We ran HSE06 on the (100) Ni₅Al₃ surface (No. 55) (4.9 Å film) (remark: doubtful: it includes the strain energy of another functional's geometry) and found that its specific surface energy is 2.29 J m-2.
We ran r2SCAN on the (010) SbGaS₂Te surface (No. 9) (9.3 Å film) (remark: doubtful: it includes the strain energy of another functional's geometry) and found that its specific surface energy is 0.08 J m-2.
When the (110) Rh₂ZnB surface (No. 63) (5.6 Å film) is calculated with r2SCAN, the specific surface energy is 2.17 J m-2.
When the (010) NbNiGe surface (No. 62) (5.6 Å film) is calculated with PBEsol, the specific surface energy is 2.56 J m-2.